DFT results

Crystal, Space group, Case, Functional, Remark, Result
CuV2Se6, No. 12, using the CuNb2Se6 cell parameters, r2SCAN+rVV10, -, computed band gap 0.0 eV
Ga3AlP3As, No. 25, -, r2SCAN, -, bulk modulus 85 GPa
BaLaAlS4, No. 11, -, MS2, doubtful: it includes the strain energy of another functional's geometry, formation energy -2.0 eV per atom
Na2AuCoO4, No. 6, -, DD-r2SCANH, -, magnetic moment 0.0 μB per atom